Computed values

ωB97M-V/SMD//B3LYP-D4 with no outer waters predicts that aqueous [Pd(H2O)4]²⁺ (square planar, singlet) has a highest occupied molecular orbital (HOMO) energy of -11.048 eV, a LUMO level (possibly a diffuse orbital) of -1.159 eV, a continuum solvation free energy ΔG_solv of -980.7 kJ mol⁻¹ and a dipole moment relative to the centre of mass of 3.67 D.

rev-vdW-DF2//r²SCAN+rVV10 predicts that the reaction Hf(NMe2)4 → C8H23HfN4* + H* (by C-H scission; Hf(NMe2)4 = tetrakis(dimethylamido)hafnium) at a full inhibitor layer of 3-hexyne (bound by hexyne → C6H9* + ½ H2; 2.7 per nm²) on bare Cu(111) surface (1.48 nm² surface unit cell) (remark: not checked against measurements; a product has no bond to the surface, and might desorb; the inhibitors move aside, over an unknown barrier) has a ΔE_rxn (separated reactants → adsorbed products) of 0.90 eV.

detailed balance with unit sticking on rev-vdW-DF2 predicts that NiCl2/NiAl(110) with mixed Al/Ni termination (remark: this method missed its lab check on binding energies) has a log₁₀ of the desorption rate coefficient in s⁻¹ at 200 °C of -15.6, a log₁₀ of the desorption rate coefficient in s⁻¹ at 300 °C of -10.0 and a log₁₀ of the desorption rate coefficient in s⁻¹ at 400 °C of -6.1.

PBE0-D3(BJ)//ωB97X-D3(BJ) predicts that the electron-impact fragmentation of SiHBrI2 gas into the cation SiHI2⁺ and the atomic anion Br⁻ (remark: not checked against measurements) has a minimum energy thermochemically required for the reaction at 0 K of 7.87 eV.

LAK ΔSCF on r²SCAN geometries predicts that an In atom (with a share of the trapped electrons; neighbours O at 2.19, 2.22, 2.23 and 2.42 Å; nearest metal Zn at 2.85 Å; 3.47 Å from the defect) at an O vacancy holding one H (charge -1; as H on metal; the missing O was bonded to 1 In, 1 Ga and 2 Zn; nearest metals Zn at 2.0 Å, Ga at 2.0 Å, In at 2.1 Å, Zn at 2.3 Å and Zn at 3.4 Å) in amorphous mixed oxide of indium, gallium and zinc in the atomic proportions 1:1:2 (remark: not checked against measurements; a learned potential made the glass; it may ionize in a larger cell; metals trap two of the electrons, and in HSE06 such forms are almost never as stable as charge +1; without the cell's charged background, about 0.2 eV higher per unit of positive charge) has an indium 3d core-level binding energy minus its mean value in the film without defects of -0.54 eV.

HSE06 on r²SCAN geometries gives a Zn atom (neighbours O at 1.94, 2.07 and 2.08 Å; nearest metal In at 2.82 Å; 1.66 Å from the defect) with the most spin in its sphere at an O vacancy holding one H (charge 0; as H on metal; the missing O was bonded to 1 In, 1 Ga and 1 Zn; nearest metals Zn at 1.7 Å, In at 2.1 Å, Ga at 2.5 Å, Zn at 3.2 Å and Zn at 3.5 Å) in a-InGaZnO4 model prepared by cooling at 270 K/ps (remark: a learned potential made the glass; this form is never the stable one in HSE06) a local s spin magnetization inside the PAW sphere of 0.092 electrons, a spin-up minus spin-down p occupancy of the atom's PAW sphere of 0.061 electrons and a spin-up minus spin-down d occupation in the atom's PAW sphere of 0.002 electrons.

rev-vdW-DF2//r²SCAN+rVV10 gives the reaction MoO2Br2 → MoO2Br* + Br* at a full inhibitor layer of acetylacetone (enol) (bound by Hacac + OH* → C5H7O2* + H2O; 3.6 per nm²), less one molecule per cell, on amorphous Al2O3 surface bearing 7.2 OH groups per nm² (1.11 nm² surface unit cell) (remark: not checked against measurements; from a constrained structure, not a true saddle; one patch of a glass that a learned potential made; the slab has a lower form) an apparent activation energy relative to the separated reactants of 0.25 eV, a barrier height measured from the adsorbed state of 1.05 eV and a ΔE‡ shift of the TS level by the inhibitor (inhibited − uninhibited, best site on each) of 0.40 eV.

PBEsol on HSE06 geometries predicts that the (H_i + Ge_Si) complex in β-silicon nitride (charge 0, spin 1/2, about Cs symmetry, nucleus: N with 3 Si at 1.74 Å, 3.61 Å from the atom with the most spin) (remark: this charge is never the stable one) has an isotropic hyperfine parameter A_iso of ¹⁴N of 1.50 MHz, a dipolar hyperfine coupling T of ¹⁴N (A∥ = A_iso + 2T) of 0.97 MHz, a ¹⁴N NQCC of -2.16 MHz and a site spin magnetisation (Voronoi-cell integration) of 0.026 electrons.

harmonic transition-state theory on rev-vdW-DF2 gives the reaction C2H4* + O* → CH2CH* + OH* on Pt(111) (remark: this method missed its lab check on barriers) a log10 of the site-normalized forward rate constant in s⁻¹ at unit coverages, 200 °C of -0.3, a log10 of the site-normalized forward rate constant in s⁻¹ at unit coverages, 300 °C of 2.0, a log10 of the site-normalized forward rate constant in s⁻¹ at unit coverages, 400 °C of 3.6 and a log10 of the reverse reaction rate per site in s⁻¹ at unit coverages and 300 °C of 2.5.

r²SCAN with HSE06 band edges predicts that the W_i defect in fluorite calcium fluoride (at the chemical-potential limit giving the lowest formation energy, Δμ(W) = 0 eV (elemental reference)) (remark: a lower state may be missing; not checked against measurements) has a formation energy E_f of the defect with charge +1 for a Fermi level at the top of the valence band of 3.77 eV and a formation energy E_f of the defect with charge 0 for a Fermi level at the top of the valence band of 11.24 eV.

r²SCAN (VASP) gives As_Si at the ISF on the (111) plane in silicon [No. 227] (net charge 0, dopant plus its carrier, as at high doping levels) a defect relaxation volume away from the fault, in the bulk-like region of 0.1 Å3.

ωB97M-V//ωB97X-D3(BJ) gives the gas-phase dissociation InMe2(NiPr2) → InMe(NiPr2) + CH3 (remark: not checked against measurements) a 0 K bond dissociation energy of 2.77 eV.